When CdZn₃S₃Se (Cm) (+1.6% biaxial strain in the (001) plane, indexed on the ordered cell) is calculated with PBE, the lattice constant a is 14.69 Å, the lattice parameter b is 4.034 Å and the c-axis lattice parameter is 6.856 Å.
We ran PBEsol on PtS (P4₂/mmc) and found that its polycrystalline shear modulus in the Voigt-Reuss-Hill approximation is 33.84 GPa, its VRH Young's modulus is 94.38 GPa, its elastic stiffness c11 is 211.2 GPa, its elastic stiffness c12 is 66.18 GPa, its elastic stiffness c13 is 139.7 GPa and its elastic stiffness c33 is 326.8 GPa.
We ran RPBE on substitutional Bi on the Cd site (site 8 of 8) in ordered CdS₀.₆₂₅Se₀.₃₇₅ (Pm) (1 in every 16 substituted) and found that its calculated maximum bandgap in the neighbourhood of the Fermi energy is 1.406 eV and its calculated HOMO-LUMO gap is 0.000 eV.
We ran vdW-DF on the (110) surface of rock-salt MgSe (Fm-3m) (5.8 Å film) and found that its work function φ is 4.50 eV.